Calculated properties

Calculations on CsTiNbO5 in Pnma with r²SCAN+rVV10 yield a formation energy of -3.03 eV atom⁻¹.
With r²SCAN+rVV10, we obtain for CaThI4 in P3m1 a formation energy of -1.50 eV atom⁻¹.